First-principles data

InGaZnO₄ in the amorphous phase, O atom (bonded to 1 In and 2 Ga; 2.96 Å from the defect) at interstitial H (charge -1; as a hydroxyl; nearest metals Ga at 2.2 Å, Ga at 2.5 Å, Ga at 2.7 Å, Zn at 2.8 Å and In at 3.0 Å)
functional: r²SCAN
remark: not checked against measurements; a learned potential made the glass; metals trap two of the electrons, and in HSE06 such forms are almost never as stable as charge +1; includes a lasting rearrangement of the glass; without the cell's charged background, about 0.2 eV higher per unit of positive charge; with the core hole its sign may differ
initial-state O 1s core-level binding energy shift relative to the O average in the defect-free film: 0.01 eV
defect-induced initial-state shift in the O 1s binding energy of the same atom: 0.10 eV